First-principles data

L10 AuCu (No. 123), -2.4% uniaxial strain along [001]
functional: optB88-vdW
remark: without LO-TO splitting
maximum zone-center phonon frequency (no LO-TO splitting): 190 cm^-1

Cu₃AsSe₃S (No. 160), at 2 GPa
functional: r2SCAN meta-GGA
remark: without LO-TO splitting
maximum zone-center phonon frequency (no LO-TO splitting): 310 cm^-1

Ta₃Rh (No. 225)
functional: r2SCAN meta-GGA
remark: without LO-TO splitting
maximum zone-center phonon frequency (no LO-TO splitting): 192 cm^-1

LaAuGa₆ (No. 123), at 5 GPa
functional: DFT (PBEsol)
remark: without LO-TO splitting
maximum zone-center phonon frequency (no LO-TO splitting): 279 cm^-1

K2CdSiSe4 (I-4)
functional: DFT (PBEsol)
remark: without LO-TO splitting
maximum zone-center phonon frequency (no LO-TO splitting): 407 cm^-1

YCo₂SiAs (No. 107)
functional: r2SCAN meta-GGA
remark: without LO-TO splitting
maximum zone-center phonon frequency (no LO-TO splitting): 392 cm^-1

Pb₂ZnSnS₄ (No. 25)
functional: DFT (PBEsol)
remark: without LO-TO splitting
maximum zone-center phonon frequency (no LO-TO splitting): 248 cm^-1

CuCdAlS₃ (No. 8)
functional: DFT (PBEsol)
remark: without LO-TO splitting
maximum zone-center phonon frequency (no LO-TO splitting): 463 cm^-1

Rh₂In₃ (No. 164), -0.8% uniaxial strain along [0001]
functional: HSE06 hybrid DFT
remark: without LO-TO splitting
maximum zone-center phonon frequency (no LO-TO splitting): 199 cm^-1

SrZnC2O6 (R-3)
functional: DFT (PBEsol)
remark: without LO-TO splitting
maximum zone-center phonon frequency (no LO-TO splitting): 1406 cm^-1

Nb4CN (C2/m)
functional: DFT (PBEsol)
remark: without LO-TO splitting
maximum zone-center phonon frequency (no LO-TO splitting): 652 cm^-1

Ru (ruthenium), -3% uniaxial strain along [11-20]
functional: PET-OMAD-S (machine-learned potential)
remark: without LO-TO splitting
maximum zone-center phonon frequency (no LO-TO splitting): 242 cm^-1